{"formula": "V_O near the a-ZrO₂/a-Al₂O₃ interface", "case": "0.1 Å from interface 1 in a-Al₂O₃, coordinated by 1 Al and 2 Zr", "xc": "TASK", "remark": "one site in one model; shallow levels aren't counted; the defect moves or rebonds away from this site; a lower structure may be missing", "equilibrium trap charge state with EF at Ev of a-ZrO₂ [e]": 2, "most stable charge state when EF lies at the CBM of a-ZrO₂ [e]": 1}